Calculated properties

compound, symmetry, case, method, remark, result, observed
W₂Mo₂SeTe₇, P3m1, "uniaxial [1-100] strain of +2%, laterally clamped", HSE06, -, computed minimum direct band gap 0.727 eV; harmonic average of the effective mass of holes over crystal directions 1.206 m₀, -
Pd2AuCoSn4, P-3m1, -, PBEsol+DMFT, -, largest screened d-shell local moment in the paramagnetic phase 0.314 Bohr magnetons; maximum instantaneous local moment of a d shell 1.404 Bohr magnetons; quasiparticle mass enhancement 1.244, -
Fe₅Co₃, I4/mmm, -, r2SCAN, -, mean atomic volume 11 Å^3/atom, -
CaCoFeGe₂, I-4m2, -, PET-OMat-S (machine-learned potential), -, bulk modulus 90 GPa, -
NpSi, P2₁/m, -, PBEsol+SOC, -, DOS near E_F (about ±0.4 eV) 2.113 states/eV per atom; max. atomic spin moment m_s 2.642 Bohr magnetons; magnitude of the largest atomic orbital magnetic moment 1.693 Bohr magnetons, -
TaNb₂Ni₂Al₇, Cm, at a pressure of 8 GPa, LDA+SOC, -, DOS near E_F (about ±0.4 eV) 0.583 states/eV per atom, -
Pb₄Hf₃O₁₀, I4/mmm, -, r2SCAN, -, mean atomic volume 15 Å^3/atom, -
Zr₂I₄BrCl, Pm, -, r²SCAN+D3(BJ), -, unit-cell parameter a 7.173 Å; cell parameter along the b axis 6.460 Å; unit-cell parameter c 7.180 Å; density 4.587 g/cm^3; average nearest-neighbor distance 2.749 Å; conventional unit-cell parameter β 118.8 deg, -
Ba2InGaO5, Cm, -, PBEsol, -, mean atomic volume 16 Å^3/atom, -
NbVO₅, P4/nmm, -, PBEsol, -, mean atomic volume 13 Å^3/atom, -
Fe₁₁Si₅, Pm-3m, -, MACE-MPA-0 (machine-learned potential), -, longitudinal acoustic velocity (polycrystalline average) 6.908 km/s; polycrystalline shear wave velocity 3.712 km/s; Debye temperature from elastic constants 555.9 K, -
ScTi2Mn3, P4/mmm, -, MS-B86bl, doubtful, magnetic moment 0.6 μ_B/atom, -
Ti₂V₂C₃N, R-3m, -, HSE06, -, computed electronic band gap 0.0 eV, -
MnFeSe₂, P-4m2, -, LDA, -, magnetic moment 0.4 μ_B/atom, -
Pb₄SnSe₂Te₃, R3m, at a pressure of 1 GPa, HSE06, -, computed electronic band gap 0.6 eV, -
K₃NaAu₂As₂, Pm, -, HLE17, -, harmonic average of the effective mass of holes over crystal directions 1.579 m₀, -
CsK2AsO4, I-42m, -0.5% uniaxial strain along [110], HSE06, -, unit-cell parameter a 6.400 Å; unit-cell parameter c 8.054 Å; density 3.523 g/cm^3; average nearest-neighbor distance 2.131 Å; shortest Cs–neighbor distance in the first coordination shell 3.252 Å; longest Cs bond length in the first coordination shell 3.376 Å, -
niobium disulfide, P6₃/mmc, initial space group P63/mmc, MACE-MPA-0 (machine-learned potential), doubtful: it includes the strain energy of another functional's geometry, formation energy from the elements -1.0 eV atom⁻¹, NbS2 (phase not stated): formation enthalpy = -356 kJ/mol (298.15 K)
Ba₂Bi₂O₅, P2₁/c, at a pressure of 4.5 GPa, SCAN, -, electron band mass 0.56 m₀, -
Sc₃AuO₆, P-1, -, MACE-MPA-0 (machine-learned potential), -, lowest optical phonon frequency at Γ (imaginary shown as negative) 118.5 cm⁻¹, -
SrCaAg₂O₄, C2/m, -, SevenNet-0+D3(BJ) (machine-learned potential), -, formation energy from the elements -1.6 eV atom⁻¹, -
BiNi₂GaO₆, R3, -, PBEsol+DMFT, -, largest screened d-shell local moment in the paramagnetic phase 1.800 Bohr magnetons; maximum instantaneous local moment of a d shell 1.869 Bohr magnetons, -
CoCu₅, P2/m, -, TM, -, magnetic moment 0.2 μ_B/atom, -
Cs₃Rb₂CuBiSb, R3m, at a pressure of 2 GPa, GLLB-SC, -, harmonic average of the effective mass of holes over crystal directions 1.240 m₀, -